Calculations on tetragonal MgAg₂SnSe₄ [P4̄2m] (uniaxially strained by -3% along [001]) with PET-MAD-S 1.6 (machine-learned potential) yield a lowest Γ-point phonon frequency excluding acoustic modes (imaginary reported as negative) of 20.00 cm⁻¹.
Calculations on cubic Y₂Rh₆BC [Fm3̄m] with r²SCAN yield an electronic DOS in a window of about ±0.2 eV centered on the Fermi energy of 0.554 states/eV per atom, a VRH shear modulus G of 83.93 GPa, a Hill-averaged Young's modulus of 221.4 GPa, a single-crystal elastic constant C11 of 352.1 GPa, a single-crystal elastic constant C12 of 129.8 GPa and a single-crystal elastic constant C44 of 69.48 GPa.
Calculations on orthorhombic Sc₂GaN₃ [Immm] (+1.2% (001) biaxial strain) with SG4 yield a mean atomic volume of 10.8 Å3/atom.
Calculations on tetragonal tungsten digermanide [I4/mmm] (uniaxially strained by +0.5% along [110]) with GGA-PBEsol yield a lowest Γ-point phonon frequency excluding acoustic modes (imaginary reported as negative) of 166.4 cm⁻¹.
With HSE06, we obtain for rhombohedral B₂PSb [R3m] (uniaxially strained by +0.5% along [0001]) a computed Eg of 0.87 eV.
With r²SCAN-L, we obtain for trigonal TiMo₃Si₂C₆ [P3m1] (+1.5% uniaxial deformation along [0001], cell otherwise fixed) an electronic DOS in a window of about ±0.4 eV centered on the Fermi energy of 0.450 states/eV per atom, a strain energy of 3.203 meV atom⁻¹ and a longitudinal stress in uniaxial tension (+) or compression (−) of 5.775 GPa.
With LDA, we obtain for monoclinic Al₂InB₂As₅ [Cm] a mixing energy relative to Al₃B₂As₅ and In₃B₂As₅ in the Imm2 structure of 5.713 meV atom⁻¹.
With PET-OMAD-S (machine-learned potential), we obtain for tetragonal lanthanum oxybromide [P4/nmm] (at 1.5 GPa) (remark: without LO-TO splitting) a top zone-centre optical mode of 392 cm⁻¹.